Relaxed structures from a DFT study of these cases:
- Rh in place of one Ru atom in the top plane of the Ru(0001) surface
- Rh in place of one Ru atom 2.1 Å below the Ru(0001) surface
- Rh in place of one Ru atom 4.2 Å below the Ru(0001) surface

They can include metastable forms, forms that only their symmetry keeps from distorting, and reference structures, such as a clean host or a free molecule. Many lattices were held, and may come from another functional. Learned potentials proposed many of the starting structures, and made any amorphous part.

A slab (1 Rh and 53 Ru atoms), relaxed in rev-vdW-DF2 with the first 18 atoms held:
54
Lattice="8.127 0 0 -4.0635 7.0382 0 0 0 24.2" pbc="T T F"
Ru 0 1.564 5.5
Ru 2.709 1.564 5.5
Ru 5.418 1.564 5.5
Ru -1.355 3.91 5.5
Ru 1.354 3.91 5.5
Ru 4.064 3.91 5.5
Ru -2.709 6.256 5.5
Ru 0 6.256 5.5
Ru 2.709 6.256 5.5
Ru 1.355 0.782 7.637
Ru 4.064 0.782 7.637
Ru 6.772 0.782 7.637
Ru 0 3.128 7.637
Ru 2.709 3.128 7.637
Ru 5.418 3.128 7.637
Ru -1.355 5.474 7.637
Ru 1.355 5.474 7.637
Ru 4.064 5.474 7.637
Ru 0.002 1.563 9.759
Ru 2.708 1.563 9.759
Ru 5.419 1.564 9.756
Ru -1.355 3.909 9.756
Ru 1.355 3.909 9.755
Ru 4.065 3.909 9.756
Ru -2.709 6.257 9.759
Ru 0 6.256 9.756
Ru 2.71 6.256 9.756
Ru 1.356 0.781 11.926
Ru 4.067 0.78 11.922
Ru 6.772 0.779 11.922
Ru 0.002 3.13 11.922
Ru 2.71 3.13 11.922
Ru 5.42 3.127 11.924
Ru -1.351 5.472 11.922
Ru 1.356 5.473 11.923
Ru 4.063 5.472 11.922
Ru 0 1.563 14.055
Ru 2.714 1.564 14.056
Ru 5.421 1.562 14.053
Ru -1.352 3.908 14.053
Ru 1.357 3.907 14.058
Ru 4.066 3.908 14.053
Ru -2.706 6.251 14.056
Ru 0.002 6.255 14.059
Ru 2.712 6.255 14.058
Ru 1.357 0.78 16.111
Ru 4.061 0.764 16.114
Ru 6.78 0.765 16.114
Ru 0.018 3.129 16.113
Ru 2.696 3.13 16.114
Ru -1.341 5.484 16.114
Ru 1.357 5.472 16.112
Ru 4.055 5.484 16.114
Rh 5.42 3.126 16.166

A slab (1 Rh and 53 Ru atoms), relaxed in rev-vdW-DF2 with the first 18 atoms held:
54
Lattice="8.127 0 0 -4.0635 7.0382 0 0 0 24.2" pbc="T T F"
Ru 0 1.564 5.5
Ru 2.709 1.564 5.5
Ru 5.418 1.564 5.5
Ru -1.355 3.91 5.5
Ru 1.354 3.91 5.5
Ru 4.064 3.91 5.5
Ru -2.709 6.256 5.5
Ru 0 6.256 5.5
Ru 2.709 6.256 5.5
Ru 1.355 0.782 7.637
Ru 4.064 0.782 7.637
Ru 6.772 0.782 7.637
Ru 0 3.128 7.637
Ru 2.709 3.128 7.637
Ru 5.418 3.128 7.637
Ru -1.355 5.474 7.637
Ru 1.355 5.474 7.637
Ru 4.064 5.474 7.637
Ru 0.003 1.563 9.756
Ru 2.706 1.563 9.756
Ru 5.418 1.564 9.758
Ru -1.354 3.913 9.756
Ru 1.355 3.91 9.757
Ru 4.063 3.913 9.756
Ru -2.709 6.256 9.756
Ru -0.002 6.254 9.756
Ru 2.711 6.254 9.756
Ru 1.355 0.781 11.922
Ru 4.06 0.779 11.909
Ru 6.778 0.779 11.909
Ru 0.002 3.129 11.923
Ru 2.708 3.129 11.923
Ru 5.418 3.134 11.909
Ru -1.355 5.474 11.922
Ru 1.355 5.472 11.923
Ru 4.065 5.474 11.922
Rh 5.418 1.563 14.048
Ru 0.01 1.56 14.06
Ru 2.7 1.56 14.06
Ru -1.352 3.919 14.06
Ru 1.355 3.909 14.061
Ru 4.061 3.919 14.06
Ru -0.007 6.248 14.06
Ru 2.716 6.248 14.06
Ru -2.709 6.255 14.061
Ru 1.355 0.778 16.123
Ru 4.051 0.774 16.122
Ru 6.785 0.774 16.122
Ru 0.003 3.129 16.112
Ru 2.706 3.129 16.112
Ru 5.418 3.142 16.122
Ru -1.357 5.475 16.124
Ru 1.355 5.469 16.112
Ru 4.066 5.475 16.124

A slab (1 Rh and 53 Ru atoms), relaxed in rev-vdW-DF2 with the first 18 atoms held:
54
Lattice="8.127 0 0 -4.0635 7.0382 0 0 0 24.2" pbc="T T F"
Ru 0 1.564 5.5
Ru 2.709 1.564 5.5
Ru 5.418 1.564 5.5
Ru -1.355 3.91 5.5
Ru 1.354 3.91 5.5
Ru 4.064 3.91 5.5
Ru -2.709 6.256 5.5
Ru 0 6.256 5.5
Ru 2.709 6.256 5.5
Ru 1.355 0.782 7.637
Ru 4.064 0.782 7.637
Ru 6.772 0.782 7.637
Ru 0 3.128 7.637
Ru 2.709 3.128 7.637
Ru 5.418 3.128 7.637
Ru -1.355 5.474 7.637
Ru 1.355 5.474 7.637
Ru 4.064 5.474 7.637
Ru 0 1.563 9.755
Ru 2.709 1.559 9.75
Ru 5.419 1.564 9.755
Ru -1.354 3.911 9.752
Ru 1.351 3.912 9.75
Ru 4.067 3.912 9.75
Ru -2.708 6.255 9.752
Ru -0.001 6.255 9.752
Ru 2.709 6.256 9.755
Ru 1.349 0.767 11.921
Ru 4.069 0.767 11.921
Ru 6.773 0.781 11.923
Ru -0.015 3.13 11.921
Rh 2.709 3.127 11.914
Ru 5.434 3.13 11.921
Ru -1.354 5.473 11.924
Ru 1.345 5.486 11.921
Ru 4.074 5.486 11.921
Ru 0.001 1.563 14.055
Ru 2.709 1.559 14.063
Ru 5.418 1.563 14.055
Ru -1.354 3.91 14.06
Ru 1.352 3.911 14.062
Ru 4.067 3.911 14.063
Ru -2.708 6.254 14.06
Ru 0 6.254 14.059
Ru 2.71 6.254 14.055
Ru 1.357 0.782 16.114
Ru 4.062 0.782 16.114
Ru 6.773 0.781 16.11
Ru 0.003 3.128 16.113
Ru 2.709 3.127 16.115
Ru 5.416 3.128 16.114
Ru -1.354 5.473 16.116
Ru 1.355 5.47 16.113
Ru 4.064 5.47 16.114
